With r2SCAN, we obtain for a Nb4CrN5(110) slab (I4/m) (9.7 Å thick film) an average distance from each atom to its closest neighbor of 2.066 Å, a vertical distance between the film's topmost and bottommost nuclei of 8.755 Å and a min. internuclear distance of 1.983 Å.
With r2SCAN, we obtain for the (100) surface of Ta2Ni3 (P4/nmm) (4.7 Å film) a WF of 4.25 eV.
With SCAN+rVV10, we obtain for scandium-site lutetium (LuSc) (next to 5 As and 1 Te) in Sc4As3Te (Cmmm) (site fraction 1/16) (remark: doubtful: it includes the strain energy of another functional's geometry) an energy of substitution of -0.07 eV.
With PBEsol, we obtain for an YScSb(100) slab (P4/nmm) (8.6 Å thick film) a density of electronic states g(E) within roughly 0.2 eV on either side of the Fermi level of 1.216 states/eV per atom.
Calculations on niobium-site vanadium in L12 NbRu3 (Pm-3m) (site fraction 1/8) with HSE06 yield a density of electronic states g(E) within roughly 0.4 eV on either side of the Fermi level of 0.823 states/eV per atom.
With r²SCAN+D3(BJ), we obtain for a Ti2AlO5(001) slab (Cmcm) (14.5 Å thick film) a specific surface energy of 1.87 J/m^2.
With PBEsol, we obtain for In3AsSSe2 (Pmn2_1) (remark: without LO-TO splitting) a highest optical phonon frequency at Γ of 301 cm^-1.
Calculations on SrTeO4 (I41/a) with DSH yield a calculated widest band gap in the vicinity of the Fermi level of 6.259 eV and a calculated energy of the lowest unoccupied state relative to the highest occupied state of 6.259 eV.
Calculations on an Al(10-11) slab (R-3m) (12.2 Å thick film) with LDA yield a density of electronic states g(E) within roughly 0.2 eV on either side of the Fermi level of 0.430 states/eV per atom.
With PET-OMat-S (machine-learned potential), we obtain for Sc6FeRu8Sn3 (Cm) (two solute atoms near each other) a defect pairing energy (negative when pairing is favourable) of -0.242 eV.
Calculations on a sheet of WMo2Se3Te3 (Cm) (2 layers) with r²SCAN+D3(BJ) yield a calculated min. direct gap of 1.111 eV.
With BEEF-vdW, we obtain for the (100) surface of PtNi3Al4 (I4/mmm) (8.2 Å film) (remark: doubtful: it includes the strain energy of another functional's geometry) a specific surface energy of 1.49 J/m^2.
With SevenNet-0 (machine-learned potential), we obtain for a Ti2MoGe6(001) slab (C222) (13.4 Å thick film) a specific surface energy of 0.86 J/m^2.
Calculations on tantalum-site tin (SnTa) in M'-type YTaO4 (site fraction 1/4) with LDA yield a net spin magnetisation per cell of 1 Bohr magnetons and a maximum spin magnetic moment on a single atom of 0.260 Bohr magnetons.
Calculations on titanium-site arsenic (AsTi) in tetragonal SrTiO3 (I4/mcm) (site fraction 1/8) with r2SCAN yield an a-axis length of 5.502 Å, a length of lattice vector c of 7.806 Å, a doped-site bond distance d_avg, averaged over the 6 nearest neighbours of 1.848 Å and a volume change per atom of -0.838 %.
With r²SCAN+SOC, we obtain for Ta substituting for Hf in AlB2-type HfB2 (P6/mmm) (1 in 8) a density of electronic states g(E) within roughly 0.4 eV on either side of the Fermi level of 0.129 states/eV per atom.
With PBEsol+DMFT, we obtain for a Cr4Fe5(100) slab (I4/mmm) (8.3 Å thick film) a largest persistent d-electron local moment in the paramagnet of 4.139 Bohr magnetons and a largest instantaneous d-shell magnetic moment of 4.271 Bohr magnetons.
With r2SCAN, we obtain for Sc6AlN7 (C2/m) a direction-averaged hole mass mh (harmonic mean) of 0.376 m_e.
Calculations on a CrMnAl2(110) slab (P4mm) (6.1 Å thick film) with HSEsol yield a calculated band gap Eg of 0.00 eV.
With BEEF-vdW, we obtain for Si substituting for Sb in FrNa2SbS4 (I-42m) (1 in 4) (remark: doubtful: it includes the strain energy of another functional's geometry) an energy of substitution of -0.65 eV.
Calculations on a neutral H interstitial in Cd6S5Se (P2/m) (48-atom cell) with r2SCAN yield a largest atomic shift in the host crystal of 0.309 Å.
With r2SCAN, we obtain for Ca3MgCuSe5 (Imm2) a volume of 23.4 Å3/atom.
With AK13, we obtain for Co substituting for W in CaWO4 (C2/c) (1 in 4) (remark: doubtful) a calculated widest band gap in the vicinity of the Fermi level of 1.726 eV.
With mBEEF, we obtain for Bi substituting for Ga in B2 CoGa (Pm-3m) (1 in 16) a density of electronic states g(E) within roughly 0.4 eV on either side of the Fermi level of 0.447 states/eV per atom, a spin polarization around the Fermi energy of 16.60 %, a net spin magnetisation per cell of 8.951 Bohr magnetons and a maximum spin magnetic moment on a single atom of 0.807 Bohr magnetons.